DFT results

crystal, space group, system, functional, remark, result
the reaction acac* + HCOOH* → Hacac* + HCOO* on Mo(321), -, "Hacac: acetylacetone (enol), acac: acetylacetonate", r²SCAN+rVV10//rev-vdW-DF2, "the same calculation in rev-vdW-DF2 missed its lab check; the barrier may be too low, as DFT didn't follow the whole path", activation barrier from the separately adsorbed reactants 1.02 eV
Si–N bond cleavage by aqueous NH₂O⁻ in the silicon nitride cluster model Si(NH₂)₂(OH)-NHSiH₃, -, "3 further explicit waters, etchant at 1 mol/L, associative path", LC-ωPBE-D3(BJ)/SMD//B3LYP-D4, this method missed its lab check; the change with temperature is unreliable; ωB97M-V's Si-N barriers are far below those from measured etch rates, "log10 of the Eyring rate per bond in s⁻¹ (80 °C, 1 mol/L of etchant) 3.4"
sublimation of solid CrO₂F₂ to gaseous CrO₂F₂, -, "layered structure, space group P21/c, 4 formula units per primitive cell", r²SCAN-D4//rev-vdW-DF2, "the same calculation in rev-vdW-DF2 missed its lab check on differences between like compounds; the volume may be wrong, to judge by measurements; the crystal's bond lengths may be wrong, to judge by measurements", static sublimation energy (no vibrations) 39.0 kJ/mol; sublimation enthalpy at 298 K 34.0 kJ/mol; D4 dispersion part of the static sublimation energy 22.3 kJ/mol
zinc-blende AlAs, F-43m, "Fe on Al's site, neutral, 5 unpaired electrons, 1e20 defects/cm³", PBEsol (partly with r²SCAN force constants) + T-matrix and Boltzmann transport, the same calculation in r2SCAN missed its lab check; leaves out scattering by the defect's spin or reorientation, lattice thermal conductivity at 200 K 61.5 W/(m K); lattice thermal conductivity at 400 K 32.7 W/(m K); lattice thermal conductivity at 600 K 21.9 W/(m K)
alpha-quartz SiO₂, -, "nearest-neighbor As_Si–N_O pair, charge -1, spin 1/2, about C1 symmetry, nucleus: O with 2 Si at 1.60 to 1.61 Å, 4.4 Å from the atom with the most spin", HSE06, this charge is never the stable one, isotropic ¹⁷O hyperfine coupling a -8.70 MHz; axial ¹⁷O hyperfine coupling b (A∥ = a + 2b) -0.95 MHz; quadrupole coupling eQVzz/h of ¹⁷O -5.35 MHz; field-gradient asymmetry η 0.18; net spin on the atom (in its Voronoi cell) 0.006 electrons; net s spin on the atom (in its PAW sphere) 0.001 electrons
"Si0.5Ge0.5(100)-(2×1), with one H on each dimer atom, after adsorbing 3.3 O per nm²", -, "reaction 1/2 O2(g) → O(surface), 1.23 nm² cell", RPBE//r²SCAN+rVV10, "r2SCAN+rVV10 missed its lab check on metals; a rebuilt layer, which a real surface needn't reach; one random arrangement of the alloy", mean reaction energy (from zero up to this coverage) -3.17 eV; mean reaction energy (from 1.6 per nm² up to this coverage) -3.30 eV
"monoclinic (P21/c) Hf0.5Zr0.5O2 with Al on 6.25% of the cation sites, Gd on 6.25% of the cation sites and compensating vacancies on 3.12% of the O sites", -, "stress-free, one quasi-random Hf14Zr14Al2Gd2O62 cell", PBEsol, not checked against measurements; a more distorted form of the stress-free monoclinic phase is lower, mean optical permittivity 4.94
RhAl, Pm-3m, "aluminum on a rhodium site at an antiphase domain boundary lying on (110), with a shift of 1/2[1-11], after sliding sideways from the ideal structure", RPBE on r²SCAN geometries, not checked against measurements, "segregation energy (on the site nearest the fault plane, negative if bound) -1.263 eV"
ZnInGaO4, R3m, "Ca on In's site, ordered model, charge -1, no free-carrier scattering, 1e20 defects/cm³", PBEsol (partly with r²SCAN force constants) + T-matrix and Boltzmann transport, "the same calculation in r2SCAN missed its lab check on dopants that give free carriers; the real, disordered material conducts heat much less well", mean phonon-defect scattering rate from the mass change alone (0.5 THz) 0.0069 ns⁻¹; mean phonon-defect scattering rate from the mass change alone (1 THz) 0.10 ns⁻¹; mean phonon-defect scattering rate from the mass change alone (1.5 THz) 0.54 ns⁻¹; mean phonon-defect scattering rate from the mass change alone (2 THz) 1.2 ns⁻¹; mean phonon-defect scattering rate from the mass change alone (3 THz) 10 ns⁻¹; mean phonon-defect scattering rate from the mass change alone (4 THz) 22 ns⁻¹
reaction Ti(CH3)2Cp2* → Ti(CH3)Cp2* + CH3* on Al-terminated Al3Ti(110), -, -, harmonic transition-state theory on RPBE//rev-vdW-DF2, "it probably has a faster way to split; an earlier saddle may be higher; the reactant is unbound in this method, so this means little", log10 of the forward rate constant in s⁻¹ (200 °C) 11.4; log10 of the forward rate constant in s⁻¹ (300 °C) 11.8; log10 of the forward rate constant in s⁻¹ (400 °C) 12.0
antiperovskite Sc3AlC, Pm-3m, r2SCAN structure, PBEsol, "its Fermi surface is small, so slight doping could change this greatly", mean Fermi velocity 1.92 ×10⁵ m/s
amorphous Ga-Zn oxide (Ga:Zn = 1:1), -, "Ga atom (bonded to 4 O; 3.80 Å from the defect) at interstitial H (charge +1; as a hydroxyl; nearest metals Ga at 2.4 Å, Ga at 2.4 Å, Ga at 2.9 Å, Ga at 3.1 Å and Ga at 3.7 Å)", r2SCAN, "not checked against measurements; a learned potential made the glass; without the cell's charged background, about 0.2 eV higher per unit of positive charge; with the core hole its sign may differ", initial-state Ga 1s binding-energy shift (relative to its element's mean in the defect-free film) 0.45 eV; initial-state Ga 1s binding-energy shift (relative to the same atom without the defect) 0.06 eV
"layered hexagonal phase of AlN with a scandium cation fraction of 27.1%, constrained to stay flat", -, "clamped to the wurtzite phase's (0001) plane at 0% biaxial strain, one quasi-random Al35Sc13N48 cell", LDA, not checked against measurements, lattice constant a 3.211 Å; lattice constant c 4.399 Å
one Ta atom on free-standing monolayer 1H-WS2 with a vacancy of one W and three of its S neighbours (cut from the upper face), -, -, RPBE on r²SCAN+rVV10 geometries, not checked against measurements; leaving the opening costs more; this method shows no barrier at that structure, barrier to pass through the sheet from where it lands (from above) -0.02 eV
4H-SiC, P6₃mc, "Cr_Si center, 4H polytype, charge 0, spin 1, on the quasi-cubic site of Si, about C3v symmetry, nucleus: C with 3 Si at 1.87 to 1.88 Å and 1 Cr at 1.94 Å, 1.94 Å from the atom with the most spin, mean of 3 alike", r²SCAN on HSE06 geometries, in a test radical the isotropic part was over 25% off the all-electron value, isotropic ¹³C hyperfine coupling a -17.6 MHz; axial ¹³C hyperfine coupling b (A∥ = a + 2b) -1.03 MHz
a-Al₂O₃ with F coverage of 7.2 nm⁻², -, "surface Al atom (bonded to F and 3 O, and to F of the adsorbate; 3.5 Å below the adsorbate-free surface's top heavy atom) beside reacted MoF6 (turned into F6MoO (with O from the slab, on Al)), coverage 0.90 per nm²", HSE06 ΔSCF on r²SCAN+rVV10 geometries, "its lab check passed, but had no case like this; one small patch, and a learned potential made the glass; the surface is metastable, as it has a lower form; its calibration, in a metal, may not carry over; other products may be lower", "core-level Al 2p3/2 binding energy (from the vacuum level of the adsorbate-free surface, calibrated to one measured line) 81.50 eV"
pseudomorphic Pd film on Nb(100), -, -, r²SCAN+rVV10, -, biaxial misfit strain (positive if stretched) (against its own fcc (100)) 19.7 %; biaxial misfit strain (positive if stretched) (against bcc (100) at the same volume per atom) 6.7 %
δ-Ni₂Si(100) slab in which one Ni atom 0.7 Å below the Ni-terminated surface is replaced by Cu, -, axes b < a < c, rev-vdW-DF2, -, height of Cu above the clean surface's top atoms -0.41 Å; displacement of Cu from the lattice site 0.26 Å; distance from Cu to the nearest Si 2.32 Å; distance from Cu to the nearest Ni 2.49 Å; Bader charge of Cu -0.13 e; largest displacement of a host atom 0.11 Å
SiO2 on Si(001) (model 2), -, Si atom (bonded to 4 Si at 2.33 to 2.48 Å; 2.6 Å from the defect's centre; 3.6 Å into the Si from the interface) at interstitial H (charge -1; 2.5 Å into the Si from the interface) in a stack, HSE06, one small model of the interface, intrinsic-atomic-orbital (IAO) charge of Si (ground state) -0.15 e
4-layer stack of H-MoTe2 in AbA BcB AbA BcB stacking, -, "sites lettered from the bottom, anions in capitals, doped by two symmetric gates, carriers at 300 K, atoms held fixed", LDA, not checked against measurements, share of the carriers on layer 3 from the bottom with 1×10¹³ holes per cm² 0.28; share of the carriers on layer 4 from the bottom with 1×10¹³ holes per cm² 0.22; share of the carriers on layer 1 from the bottom with 0.3×10¹³ holes per cm² 0.14; share of the carriers on layer 2 from the bottom with 0.3×10¹³ holes per cm² 0.36; share of the carriers on layer 3 from the bottom with 0.3×10¹³ holes per cm² 0.30; share of the carriers on layer 4 from the bottom with 0.3×10¹³ holes per cm² 0.20
amorphous indium zinc oxide with an atomic In:Zn ratio of 1:3, -, "O atom (neighbours Zn at 1.96 Å (which has 4 O), Zn at 1.98 Å (4 O), In at 2.06 Å (5 O), Zn at 2.34 Å (5 O)), defect-free, quenched sample 4", r²SCAN ΔSCF, not checked against measurements; a learned potential made the glass, core-level O 1s binding-energy shift (relative to its element's mean in the defect-free film) -0.02 eV
amorphous Si3N4 with 4.3 NH2 and 4.3 NH per nm², -, "reaction N-[C3H7Cl2Si]* + MoCl5 → N-MoCl4* + [C3H7Cl2Si]Cl at a full inhibitor layer of trichloro(propyl)silane (bound by Si(nPr)Cl3 + H* → SiC3H7Cl2* + HCl; 2.6 per nm²), less one molecule per cell,, 1.16 nm² cell", optB88-vdW//r²SCAN+rVV10, "not checked against measurements; from a constrained structure, not a true saddle; its edge-sharing tetrahedra may be unusually reactive; one patch of a glass that a learned potential made; the slab has a lower form", transition-state energy (relative to the separated reactants) 1.70 eV; activation barrier (from the adsorbed state) 2.52 eV
Zn(CH₃)₂ + Si₂H₆ → ZnH(CH₃) + CH₃SiH₂SiH₃ (gas-phase ligand exchange), -, -, ωB97X-D3(BJ), -, Zn-C distance (reacting bond in the first reactant) 1.94 Å; Zn-C Mayer bond order (reacting bond in the first reactant) 1.01; Hirshfeld charge on the Zn in the first reactant 0.48 e; Si-H distance (reacting bond in the second reactant) 1.49 Å; Si-H Mayer bond order (reacting bond in the second reactant) 0.95; Hirshfeld charge on the Si at the reaction site in the second reactant 0.2 e
the aqueous equilibrium [Ru(H2O)6]³⁺ + C3H3N2⁻ ⇌ [Ru(C3H4N2)(OH)(H2O)4]²⁺ + H2O, -, "ligand, in any protonation state: imidazole", ωB97M-V/SMD//B3LYP-D4 with no outer waters, this method missed its lab check; the method's mean absolute error on like measurements is 8.1 log units, log10 of the binding constant at 25 °C 35.3; standard Gibbs energy of reaction at 25 °C -201.3 kJ/mol